Computed values

cubic LaAlO3 (space group Pm-3m), +1.5% uniaxial strain along [111]
functional: PET-OMAD-S (machine-learned potential)
lowest optical phonon frequency at Γ (imaginary shown as negative): -76.38 cm⁻¹

Cd<sub>2</sub>HgTe<sub>3</sub> (space group I-4m2)
functional: PET-OMat-S (machine-learned potential)
bulk modulus: 33 GPa

CrMoS<sub>6</sub> (space group P4/mmm), pressure: 4 GPa
functional: vdW-DF-C09
remark: doubtful
DOS near E<sub>F</sub> (about ±0.2 eV): 0.958 states/eV per atom

K<sub>4</sub>CrPtF<sub>12</sub> (space group R-3m)
functional: DFT (PBE)
remark: doubtful
DOS near E<sub>F</sub> (about ±0.4 eV): 0.218 states/eV per atom
DOS spin polarization near E<sub>F</sub>: 97.60 %

CaGaGeH (space group P3m1), -1% isotropic strain within the (0001) plane
functional: DFT (r2SCAN)
calculated minimum direct energy gap: 1.612 eV

AgSbI<sub>4</sub> (space group P3m1)
functional: PBE+D3(BJ)
isotropic shear modulus μ (Hill approximation): 2.72 GPa
Young's modulus (Voigt–Reuss–Hill average): 7.91 GPa
single-crystal elastic constant C11: 33.57 GPa
single-crystal elastic constant C12: 25.48 GPa
single-crystal elastic constant C13: 26.46 GPa
single-crystal elastic constant C33: 51.57 GPa

Y<sub>3</sub>Sc<sub>2</sub>In<sub>3</sub>N<sub>8</sub> (space group Cm)
functional: DFT (PBEsol)
E<sub>form</sub>: -1.15 eV per atom

GeSi<sub>2</sub> (space group P-3m1), -2% isotropic strain within the (0001) plane
functional: GFN1-xTB (tight binding)
atomic volume: 22.1 Å^3/atom

K2SnGeCl6 (space group Pm)
functional: DFT (r2SCAN)
mean bond length between the K site and its 7 nearest neighbours: 3.315 Å

Cs<sub>4</sub>ZnCl<sub>6</sub> (space group Im-3m), [001] axis strained uniaxially by +1.5%
functional: HSE06@PBE
calculated minimum direct energy gap: 5.340 eV

ordered AlSb<sub>0.25</sub>As<sub>0.75</sub> (space group P-43m)
functional: DFT (PBE)
single-crystal elastic constant C44: 47.06 GPa

ordered Al<sub>0.5</sub>In<sub>0.5</sub>N (space group P4/mmm), cell parameters taken from ScInN<sub>2</sub>
functional: PET-MAD-S 1.6 (machine-learned potential)
isotropic shear modulus μ (Hill approximation): 84.65 GPa
Young's modulus (Voigt–Reuss–Hill average): 207.8 GPa
single-crystal elastic constant C11: 310.6 GPa
single-crystal elastic constant C12: -30.13 GPa
single-crystal elastic constant C13: 105.9 GPa
single-crystal elastic constant C33: 160.4 GPa

AlBNP (space group P-6m2), -1% isotropic strain within the (0001) plane
functional: PBE+D3(BJ)
perpendicular strain ε<sub>⊥</sub> along the (0001) normal: -0.018 %

ordered ZrW<sub>0.5</sub>Mo<sub>0.5</sub>N<sub>2</sub> (space group Cm)
functional: r²SCAN+rVV10
remark: doubtful: the average over energy may be far from the value at the Fermi level itself, and can even change the other way
DOS near E<sub>F</sub> (about ±0.2 eV): 0.288 states/eV per atom

Nb2Se3Te (space group P3m1), at 4 GPa
functional: LAK
DOS near E<sub>F</sub> (about ±0.2 eV): 0.895 states/eV per atom

Al<sub>3</sub>V<sub>3</sub>As<sub>8</sub> (space group P-6)
functional: MACE-MPA-0 (machine-learned potential)
lowest optical phonon frequency at Γ (imaginary shown as negative): -82.98 cm⁻¹

zinc-blende CdS, (001) in-plane biaxial strain of -1.5%, no out-of-plane cell relaxation
functional: Stillinger-Weber (force field)
strain-induced change in total energy: 5.207 meV atom⁻¹
mean in-plane stress σ<sub>∥</sub> (positive = tensile): -2.303 GPa

TaNb<sub>2</sub>AsO<sub>10</sub> (space group Pm)
functional: DFT (r2SCAN)
volumetric mass density: 4.667 g/cm^3
mean nearest-neighbor separation: 1.823 Å
cell length a: 5.080 Å
lattice parameter b: 3.458 Å
c: 12.20 Å
conventional unit-cell parameter β: 92.14 deg

VZrTiS6, sheet
functional: DFT (PBEsol)
workfunction: 5.92 eV

Li<sub>2</sub>IrOsO<sub>6</sub> (space group R3)
functional: DFT (PBEsol)
E<sub>form</sub>: -1.34 eV per atom

Ti2N2O (space group Cmc21), -1.5% uniaxial strain along [100]
functional: GW (G0W0@PBE)
calculated minimum direct energy gap: 3.484 eV

CoTa<sub>2</sub>O<sub>6</sub> (space group C2/m), (001) in-plane biaxial strain of -2.4%, no out-of-plane cell relaxation
functional: DFT (PBEsol)
magnetic moment per atom: 0.33 μB per atom

Ni<sub>3</sub>Cu<sub>3</sub>Sn<sub>2</sub> (space group Pm), [100] axis strained uniaxially by -2%
functional: DFT (PBEsol)
DOS near E<sub>F</sub> (about ±0.2 eV): 0.483 states/eV per atom
strain-induced change in total energy: 1.992 meV atom⁻¹
uniaxial stress σ (positive in tension): -2.474 GPa

Na<sub>2</sub>InCrO<sub>4</sub> (space group C2/m), +0.75% isotropic strain within the (001) plane
functional: MACE-MPA-0 (machine-learned potential)
strain-induced change in total energy: 0.867 meV atom⁻¹
mean in-plane stress σ<sub>∥</sub> (positive = tensile): 1.530 GPa